Calculated properties

B at the coincidence interface of Cu(111) with N-terminated TiN(111), most stable site, one solute atom per 0.66 nm², matched at 4:3 surface cells, rotated by 30°, TiN strained by -2.4% and -2.4% by DFT (r2SCAN) (remark: an idealized interface, with no sites tried inside the TiN) -> shortest B-N distance from the solute 1.50 Å, Bader charge of the B solute 2.05 e, Voronoi volume of the B solute 7.9 Å³